DFT results

orthorhombic SrCu2O2 (Fddd, No. 70), Se substituting for Cu, 1 in 12 by WC -> substitutional energy 0.7 eV
Cd4Zn2Se3Te3 (P3m1), Bi substituting for Cd (site 3 of 4), 1 in 12 by DFT (PBEsol) -> substitutional energy 1.9 eV
1T-TaS2 (P-3m1), Ti substituting for Ta, 1 in 9 by rVV10 -> substitutional energy -1.0 eV
trigonal Ge2BiInTe5 (P3m1, No. 156), Pb substituting for In, 1 in 4 by r2SCAN meta-GGA (remark: doubtful: it includes the strain energy of another functional's geometry) -> substitutional energy 0.0 eV
orthorhombic Mg5AgZn2 (Fmmm, No. 69), Cu substituting for Zn, 1 in 8 by rVV10 (remark: doubtful: it includes the strain energy of another functional's geometry) -> substitutional energy -0.1 eV
tetragonal CaRhGe3 (I4mm, No. 107), Cd substituting for Ca, 1 in 5 by optB88-vdW (remark: doubtful: it includes the strain energy of another functional's geometry) -> substitutional energy 2.9 eV
rhombohedral In4Al3PAs6 (R3m, No. 160), Sn substituting for In (site 1 of 4), 1 in 12 by DFT (PBEsol) (remark: doubtful: it relaxed to a cell whose proportions differ from the given one's by over 8%) -> substitutional energy 0.8 eV
monoclinic Ag9Cu3Sn4 (Pm, No. 6), Pb substituting for Sn (site 4 of 4), 1 in 8 by r²SCAN+SOC (remark: doubtful: it includes the strain energy of another functional's geometry) -> substitutional energy 0.3 eV
trigonal Hf3TiS2Se6 (P3m1, No. 156), Bi substituting for Se (site 4 of 6), 1 in 18 by HSE06+D3(BJ) -> substitutional energy 3.1 eV
La6In2CO (Fm-3m), Cl substituting for C, 1 in 4 by DFT-LDA (remark: doubtful: it includes the strain energy of another functional's geometry) -> substitutional energy -3.0 eV
SrTiP2O8 (C2/c), As substituting for P, 1 in 8 by HSE06 hybrid DFT (remark: doubtful: two programs disagree under PBEsol) -> substitutional energy 4.2 eV
monoclinic Hf2Sn2S5Se3 (Pm, No. 6), Cl substituting for S (site 2 of 5), 1 in 10 by PET-OMat-S+D3(BJ) (machine-learned potential) -> substitutional energy -0.3 eV
wurtzite-derived Zn2PN3, Sb substituting for N (next to 1 P), 1 in 18 by MS-B86bl (remark: doubtful: it includes the strain energy of another functional's geometry) -> substitutional energy 5.2 eV
Ta2GaC MAX phase (P63/mmc), S substituting for C, 1 in 8 by DFT (PBEsol) (remark: doubtful) -> substitutional energy 2.3 eV
cubic Ta3Zn2N (P4132, No. 213), P substituting for N, 1 in 4 by HSE06 hybrid DFT (remark: doubtful: it includes the strain energy of another functional's geometry) -> substitutional energy 2.2 eV
cubic Ta3Al2C (P4132, No. 213), Tl substituting for Al, 1 in 16 by r²SCAN+rVV10 -> substitutional energy 1.9 eV